DFT results

Task: estimate the r²SCAN+rVV10 result for trigonal AlCo2Ge2 (P3m1, #156).
Answer: blueshift of the highest-frequency Raman-active mode under 1% linear compression 20.9 cm⁻¹

Q: What does r2SCAN give for monoclinic BPt8Si3 (Cm, #8)?
A: The blueshift of the highest-frequency Raman-active mode under 1% linear compression is 25.4 cm⁻¹.

Q: What does PBEsol give for tetragonal Rh5Si2Sn (I4/mcm, #140)?
A: The blueshift of the highest-frequency Raman-active mode under 1% linear compression is 7.80 cm⁻¹.

Task: estimate the r2SCAN result for tetragonal CoNiSi4 (P4/mmm, #123).
Answer: blueshift of the highest-frequency Raman-active mode under 1% linear compression 22.5 cm⁻¹

Task: estimate the r2SCAN result for MnP-type nickel monosilicide (Pnma, #62).
Answer: blueshift of the highest-frequency Raman-active mode under 1% linear compression 17.7 cm⁻¹

Task: estimate the r2SCAN result for orthorhombic GeV (Pnma, #62).
Answer: blueshift of the highest-frequency Raman-active mode under 1% linear compression 16.3 cm⁻¹

Task: estimate the r2SCAN result for rhombohedral Co3NiSi4 (R3, #146).
Answer: blueshift of the highest-frequency Raman-active mode under 1% linear compression 22.3 cm⁻¹

Q: What does r2SCAN give for Rh5Ge3 (Pbam)?
A: The blueshift of the highest-frequency Raman-active mode under 1% linear compression is 5.20 cm⁻¹.

Q: What does r2SCAN give for cubic AlGeNi (F-43m, #216)?
A: The blueshift of the highest-frequency Raman-active mode under 1% linear compression is 17.2 cm⁻¹.

Q: What does r2SCAN give for tetragonal BeCo4SiTi2 (I4_1/amd, #141)?
A: The blueshift of the highest-frequency Raman-active mode under 1% linear compression is 21.8 cm⁻¹.

Q: What does r2SCAN give for CaBeGe (P4/nmm)?
A: The blueshift of the highest-frequency Raman-active mode under 1% linear compression is 12.3 cm⁻¹.

Task: estimate the r²SCAN+rVV10 result for Ir2AlGe2 (P3m1).
Answer: blueshift of the highest-frequency Raman-active mode under 1% linear compression 20.1 cm⁻¹

Q: What does r²SCAN+rVV10 give for trigonal AlFe2Ge2 (P3m1, #156)?
A: The blueshift of the highest-frequency Raman-active mode under 1% linear compression is 16.3 cm⁻¹.